| crystal | case | method | remark | Hf 4f7/2 chemical shift referenced to the substrate's own Hf 4f7/2 line [eV] |
|---|---|---|---|---|
| hydroxylated m-HfO2(-111) with terminal and bridging OH coverages of 2.3 and 2.3 nm⁻² | surface Hf atom (bonded to 6 O, and to O of the adsorbate; 1.5 Å below the adsorbate-free surface's top heavy atom; one of 2 alike) beside intact adsorbed Hf(OtBu)4, coverage 0.57 per nm² | PBEsol ΔSCF on r2SCAN+rVV10 geometries | its lab check passed, but had no case like this; less sure for a transition metal in a compound | -0.02 |